Computed values

## Ru (space group #194), P randomly substituted for Ru, defect-to-lattice-site ratio 6.2:100
DFT-PBEsol results
DOS at E_F: 0.80 states/(eV atom)

## Al(CH3CH(CH3)O)Cl* → Al(CH3CH(CH3)O)* + Cl* on the Al-terminated γ-TiAl(110) surface
r2SCAN+rVV10//rev-vdW-DF2 results
remark: this method puts whole depositions too far uphill; the slab's lower magnetic state isn't used
reaction energy with each species adsorbed separately: 0.91 eV

## one added water molecule (whole or as two hydroxyls) in amorphous Ga-Zn oxide (Ga:Zn = 2:1), at a site beside a void where it rests at charge 0 as a whole molecule, with O bonded to Zn at 2.14 Å
DD-PBE0 results
remark: a learned potential made the glass; not checked against measurements, and a related check on crystals missed; one site in one model; includes a lasting rearrangement of the glass
energy difference ΔE (two hydroxyls minus intact molecule): -0.05 eV

## Ni7Lu3B2 (space group #194), geometry optimized at the r²SCAN level
DFT-PBEsol results
ballistic conductance per unit area across the (0001) plane: 0.498 ×10¹⁵ S/m²
ballistic conductance per unit area across the (10-10) plane: 0.334 ×10¹⁵ S/m²
ballistic conductance per unit area across the (11-20) plane: 0.339 ×10¹⁵ S/m²
ballistic conductance per unit area across the (10-11) plane: 0.365 ×10¹⁵ S/m²